Compound	Space group	Case	Functional	Remark	Result
Pd2Pt2Cu	Cmcm	-	r2SCAN+rVV10	doubtful: it includes the strain energy of another functional's geometry	energy of formation -0.07 eV/atom
CaV7O12	Im-3	-	SevenNet-0 (machine-learned potential)	-	lowest optical phonon at the zone centre (negative if imaginary) -176.0 cm⁻¹
Cs2RhBr5	P4/mmm	cell parameters taken from Cs2RhCl5	hybrid DFT (HSE06)	doubtful	calculated smallest direct gap 0.959 eV
Cs2SO3	P-3m1	-	OFR2	-	hole mass (harmonic mean over directions) 2.339 m_e
W2VSe4Te2	P3m1	-	r2SCAN+rVV10	-	energy of formation -0.49 eV/atom
FeCo4Ni2	R3m	-	MEAM (force field)	doubtful: the cell isn't fully relaxed	shear modulus (Hill average) 90.90 GPa; Young's modulus (Hill average) 239.6 GPa; elastic constant C11 334.0 GPa; elastic constant C12 146.3 GPa; elastic constant C13 162.2 GPa; elastic constant C33 370.3 GPa
HfZrSnO6	P3m1	-	HSEsol	-	calculated band gap 4.16 eV
SnGe4Se5	C2/m	-	MACE-MPA-0 (machine-learned potential)	-	energy of formation -0.26 eV/atom
Ta2Mo5	R-3m	biaxially strained by +1% in the (10-10) plane	EAM (force field)	-	energy relative to the unstrained cell 3.936 meV/atom; mean in-plane stress, positive in tension 3.855 GPa
RbKBrI	P4/mmm	biaxially strained by +0.8% in the (110) plane	PBE0@PBE	-	calculated band gap 5.85 eV
La2Co4GeSb3	P-4m2	-	DFT-PBEsol	-	energy of formation -0.58 eV/atom
Sn2ZrPbO6	P4mm	-	GW (G₀W₀@r2SCAN)	-	calculated band gap 2.72 eV
Mg2AgF5	Cmcm	biaxially strained by -2% in the (001) plane	r2SCAN+D4	-	volume 12.0 Å³/atom
Cu8SnGe	P422	uniaxial [110] strain of +1%, laterally clamped	mBEEF	-	calculated band gap 0.00 eV
Zr2V2S7Se	Cm	-	DFT-PBEsol	-	volume 19.8 Å³/atom
Zr2ZnAl	Pmmm	-	GAM	-	density of states within about 0.2 eV of the Fermi level 0.786 states/eV per atom; mean Fermi velocity 2.890 10⁵ m/s; shear modulus (Hill average) 54.68 GPa; Young's modulus (Hill average) 140.4 GPa; Poisson's ratio (Hill average) 0.284; longitudinal speed of sound in a polycrystal 5.493 km/s